Mo₂O₃ (R-3c, No. 167), transition: Néel by r2SCAN+U fit to orders, Monte Carlo => Néel temperature by the fit to orders 771 K